Computed values

Crystal; System; Theory; Remark; Adsorption energy (negative if bound) [eV]
3-hexyne adsorbed on amorphous SiO2 with 4.1 F per nm²; associative (non-dissociative) adsorption at 0.69 nm⁻²; RPBE-D3//r²SCAN+rVV10; "not checked against measurements; one small patch, and a learned potential made the glass; the surface is metastable, as it has a lower form"; -0.58
TiCl4 on fluorinated monoclinic ZrO2(-111) with 18.0 F/nm²; associative (non-dissociative) adsorption at 0.75 nm⁻²; HSE06-D3//r²SCAN+rVV10; "not checked against measurements; partly dissociated, with a bond stretched by over 18%; the surface is metastable, as it has a lower form; a bond of the surface opens"; -1.21
SiH3(NMe2) adsorbed on Si(111), with one H on each top Si atom; coverage 0.87 per nm², intact; RPA+rSE@PBEsol//r²SCAN+rVV10; not checked against measurements; -0.29
H2 adsorbed on hydroxylated monoclinic HfO2(-111), with 2.3 terminal OH, 2.3 bridging OH and 2.3 H2O per nm²; coverage 0.76 per nm², intact; r²SCAN+rVV10; not checked against measurements; -0.15